DFT results

MgZnSnO₄ [P4₁22] was studied in DFT-r2SCAN, where its volume equals 11.4 Å³ per atom.

Within DFT-r2SCAN, HfNiSb [Pnma] is found to have a volume of 17.4 Å³ per atom.